With r²SCAN + Landauer transport, we obtain for Co at the (21-31) twin GB in Ru (hcp) (solute in place of Ru, solute density per area 1.07 nm⁻²) (remark: this method missed its lab check on pure metals' clean boundaries; what a magnetic solute adds depends strongly on the functional; the functionals differ on the solute's moment; may not be converged) an increase in resistance-area product over the clean boundary of 0.013 fΩ m², a resistance–area product (RA) of 0.780 fΩ m², a mean reflection coefficient for electrons of 54.2 % and an area-normalized Landauer conductance of 0.6950 ×10¹⁵ S/m².
Calculations on Zn on the Al site at the (112)[1-10] symmetric tilt grain boundary of θ-CuAl2 (solute concentration per unit boundary area: 1.21 nm⁻²) with LAK + Landauer transport (remark: the same calculation in r2SCAN missed its lab check on pure metals' clean boundaries; may include another fault beside the boundary; a lower structure may exist; may not be converged) yield an increase in resistance-area product over the clean boundary of -0.009 fΩ m², a resistance–area product (RA) of 0.604 fΩ m², a mean reflection coefficient for electrons of 37.0 % and an area-normalized Landauer conductance of 0.6132 ×10¹⁵ S/m².
With PBEsol + Landauer transport, we obtain for Mg substituting for Ti at the (113) twin boundary in C54 TiSi2 (1.4 solute atoms per nm², with a the shortest axis and c the longest) (remark: the same calculation in r2SCAN missed its lab check on pure metals' clean boundaries; may not be converged) an increase in resistance-area product over the clean boundary of 0.39 fΩ m², a resistance–area product (RA) of 2.05 fΩ m², a mean reflection coefficient for electrons of 55.1 % and an area-normalized Landauer conductance of 0.2693 ×10¹⁵ S/m².
With r²SCAN + Landauer transport, we obtain for F at the symmetric Σ9 (221)[1-10] tilt GB in Ir (fcc) (solute in place of Ir, solute density per area 2.25 nm⁻²) (remark: this method missed its lab check on pure metals' clean boundaries; may not be converged) an increase in resistance-area product over the clean boundary of 0.031 fΩ m², a resistance–area product (RA) of 0.665 fΩ m², a mean reflection coefficient for electrons of 56.6 % and an area-normalized Landauer conductance of 0.8509 ×10¹⁵ S/m².